DFT results

According to DFT (PBEsol), a two-dimensional (2D) nanosheet of CSSiSn (two layers, parallel, Sn over S) (remark: doubtful) has an EA of 3.63 eV.